r²SCAN run on Ag2As4Sr3Zn2 [P-3m1] finished: formation energy from the elements = -0.85 eV/atom
PBEsol run on Cd2GeSe4 [I-42m] finished: formation energy from the elements = -0.42 eV/atom
N12 run on Al5CoTaTi3 [P4mm] (remark: doubtful: it includes the strain energy of another functional's geometry) finished: formation energy from the elements = -0.43 eV/atom
SevenNet-l3i5 (machine-learned potential) run on Co2FeSe4 [C2/m] finished: formation energy from the elements = -0.29 eV/atom
r²SCAN run on Au2LaSnZn [P4/nmm] finished: formation energy from the elements = -0.67 eV/atom
PBEsol run on CaAg2SnSSe3 [P1] finished: formation energy from the elements = -0.62 eV/atom
r²SCAN run on GeSc4Te3 [Cmmm], ordered, space group Immm, 42% unlike pairs finished: formation energy from the elements = -1.28 eV/atom
TM run on chalcopyrite silver indium selenide finished: formation energy from the elements = -0.32 eV/atom [lab value: formation enthalpy -241.8 kJ/mol]
r²SCAN run on AsB2In2N3 [Imm2] finished: formation energy from the elements = 0.05 eV/atom
PET-OMat-S (machine-learned potential) run on KNaPRb [P63mc] finished: formation energy from the elements = -0.25 eV/atom
LAK run on ordered Sr2Si0.5Ge0.5O4 [Cmmm] (remark: doubtful: it includes the strain energy of another functional's geometry) finished: formation energy from the elements = -2.88 eV/atom
rev-vdW-DF2 run on Bi3InS6 [R-3m], R-3m order with 0% unlike pairs finished: formation energy from the elements = -0.51 eV/atom